r2SCAN+rVV10 gives hexafluorobutadiene adsorbed on β-Si3N4(0001) with 6.0 F and 6.0 NH per nm² (associative (non-dissociative) adsorption at 0.67 nm⁻²) a net Bader charge on the adsorbate of 0.00 e and a vacuum level shift on adsorption of -0.14 eV.

DFT-PBEsol predicts that wurtzite-type ZnO containing Y at 8.33% of cation sites and charge-balancing cation vacancies at 4.17% of cation sites (fully relaxed, single Zn$_{42}$Y$_4$O$_{48}$ SQS, single domain) (remark: the same calculation in r2SCAN+rVV10 missed its lab check; uncertain, as one strain is very soft; functionals disagree widely) has a piezoelectric constant d33 of 13.5 pm/V.

RPBE predicts that a single Ir adatom on Ir(111) with W in a quarter of its top layer (remark: the same calculation in r2SCAN+rVV10 missed its lab check on metal adatoms; the added element's arrangement is assumed) has an adsorption energy from the free atom (negative if bound) of -5.533 eV.

DFT-PBEsol predicts that the band of the bend of OH bonded to two Al (mixed with the bend of OH bonded to two Al and Hf; the 2nd highest in wavenumber of 3 such; one mode per cell) at the reacting site after the step O-H* + Hf(OMe)4 → O-Hf(OMe)3* + MeOH on hydroxylated α-Al2O3(0001), with 15.3 bridging OH per nm² (1.4 nm² cell) (remark: such values missed their lab check in r2SCAN+rVV10; the product may have lower forms) has a harmonic wavenumber of 1063 cm-1.

transition-state theory on r2SCAN+rVV10 (no better than guessing on published processes) gives the initial uptake of tricarbonyl(1,3-cyclohexadiene)ruthenium after the inhibitor pyridine (100 Pa; a full layer wherever it stays) on bare TiN(100) versus amorphous SiO2 with 4.1 OH per nm² (precursor at 10 Pa) (remark: this method missed its lab check on sticking probabilities; first steps on ideal surfaces, not a film's selectivity; one patch of a glass that a learned potential made; the limits are for a further step that takes 1 s or no time; the slab has a lower form; this approach missed its lab check on selectivity; uptake on SiO2 may be too low; uptake on TiN(100) is rough) a lower limit of log10 of the uptake rate on TiN(100) over that on SiO2 (150 °C) of -27.4, a lower limit of log10 of the uptake rate on TiN(100) over that on SiO2 (250 °C) of -24.8, a lower limit of log10 of the uptake rate on TiN(100) over that on SiO2 (350 °C) of -23.0, a upper limit of log10 of the uptake rate on TiN(100) over that on SiO2 (150 °C) of -14.6, a upper limit of log10 of the uptake rate on TiN(100) over that on SiO2 (250 °C) of -9.7 and a upper limit of log10 of the uptake rate on TiN(100) over that on SiO2 (350 °C) of -8.5.

ωB97M-V//ωB97X-D3(BJ) predicts that the gas-phase dissociative electron attachment e⁻ + VH → V⁻ + H (remark: not checked against measurements) has a thermochemical threshold energy at 0 K of 2.04 eV.

scalar-relativistic Hartree-Fock gives a two-atom system of uncharged Na and Ni in free space (lowest electronic state found, relative to the separated-atom limit) (remark: not checked against measurements) an interaction energy (0.15 Å apart) of 10419.7 eV, an interaction energy (0.2 Å apart) of 5932.8 eV, an interaction energy (0.25 Å apart) of 3755.6 eV, an interaction energy (0.3 Å apart) of 2514.3 eV, an interaction energy (0.35 Å apart) of 1686.0 eV and an interaction energy (0.4 Å apart) of 1161.5 eV.

HSE06+rVV10 on r2SCAN+rVV10 geometries gives one Ti atom on free-standing monolayer 1H-MoS2 with O in place of one S of the upper face (remark: the same calculation in r2SCAN+rVV10 missed its lab check; a lower state that displaces an atom of the sheet isn't counted) a binding energy (at its deepest site, against the free atom, positive if bound) of 3.34 eV and an energy relative to an adatom on the pristine sheet (at its deepest site) of -1.12 eV.

DFT-PBEsol predicts that the band of the rock of SiH3 bonded to Si (mixed with the rock of SiH2 bonded to two Si; 2 modes per cell) at the reacting site before the step Si2H5* → SiH* + SiH4(g) (at two bonded surface atoms (Si-Si2H5 and Si-H)) on otherwise hydrogen-terminated Si(110) surface (supercell cross-section 1.3 nm²) (remark: not checked against measurements) has an infrared intensity (per cell, field normal to the surface) of 14 km/mol.

harmonic transition-state theory on r2SCAN+rVV10//rev-vdW-DF2 gives *SiBrI → *SiBr + *I on NbSi$_2$(10$\bar{1}$2) (Si-terminated) (remark: the same calculation in rev-vdW-DF2 missed its lab check on barriers; the saddle has no imaginary mode on a rigid slab; the surface itself rearranges) a log10 of the forward rate constant in s⁻¹ (200 °C) of 13.0, a log10 of the forward rate constant in s⁻¹ (300 °C) of 13.1, a log10 of the forward rate constant in s⁻¹ (400 °C) of 13.1 and a log10 of the backward rate constant in s⁻¹ (300 °C, per site at unit coverages) of 3.6.

r2SCAN+rVV10 predicts that one N2 molecule in amorphous Si2N2O (at one cell's bottleneck, in a ring of 8 Si, 6 N and 2 O atoms, centred 1.54 Å from the nearest atom of the undisturbed glass, closest contact N to O 2.27 Å) (remark: not checked against measurements; a learned potential made the glass; for the intact gas, which may also react with the glass) has a barrier to permeation (highest point of the easiest path through the glass, relative to the free gas) of 4.39 eV, a barrier to diffusion (highest point of the easiest path through the glass, relative to the lowest site) of 3.81 eV and a zero-point correction to the barrier to permeation of 0.07 eV.

LAK on r2SCAN geometries predicts that an O atom (bonded to 3 In and 1 Ga; 3.73 Å from the defect) at interstitial H (charge -1; as a hydroxyl; nearest metals In at 2.6 Å, In at 2.6 Å, In at 2.7 Å, Ga at 2.8 Å and In at 2.8 Å) in amorphous In-Ga-Zn oxide (In:Ga:Zn = 2:2:1) (remark: such values missed their lab check; a learned potential made the glass; it may ionize in a larger cell; metals trap two of the electrons, and in HSE06 such forms are almost never as stable as charge +1) has a quadrupole coupling C_Q of ¹⁷O of -2.81 MHz.

r2SCAN + a Boltzmann size-effect model gives φ-AgIn$_2$ (monocrystalline with (100) top facet, current flow along [001], zero surface specularity) (remark: not checked against measurements; its bulk resistivity comes from a calculation that missed its lab check) a square-wire resistivity at 295 K (5 nm wide) of 29.8 μΩ cm, a square-wire resistivity at 295 K (10 nm wide) of 22.2 μΩ cm and a square-wire resistivity at 295 K (20 nm wide) of 17.9 μΩ cm.

r2SCAN+rVV10//rev-vdW-DF2 gives the (11$\bar{2}$1) facet of vanadium disilicide (VSi$_2$) [P6$_2$22] (outer planes as cut: VSi2/Si/VSi/VSi2 at depths of 0.0/1.4/1.5/1.8 Å) (remark: not checked against measurements) a surface energy of 2.89 J/m2.

r2SCAN+rVV10 gives an isolated slab with 6 metal-atom layers built from bulk P21/c HfO$_2$ in the (001) orientation (2×1 cell, bare, doped with 2 Y for Hf and 1 O vacancy per 53 Å² cell, dopants in the middle layers) (remark: not checked against measurements; the doped film is only metastable) a mean effective coordination number of Y of 6.3, a mean bond length of Y of 2.257 Å, a mean Bader charge of Y of 2.23 e, a shortest distance from Y to Y of 4.24 Å, a shortest distance from Y to O vacancy of 2.03 Å and a mean change in the bond vectors far from the dopants of 0.06 Å.

r2SCAN+rVV10 predicts that the band of the O-H stretch of OH bonded to Hf (one mode per cell) at the reacting site before the step O-H* + Hf(OMe)4 → O-Hf(OMe)3* + MeOH on hydroxylated m-HfO$_2$($\bar{1}$11) with 2.3 terminal and 2.3 bridging OH groups per nm² (supercell cross-section 1.3 nm²) (remark: such values missed their lab check in r2SCAN+rVV10) has a harmonic wavenumber of 3809 cm-1, an anharmonic wavenumber (Morse estimate) of 3623 cm-1 and a harmonic wavenumber with D in place of H of 2772 cm-1.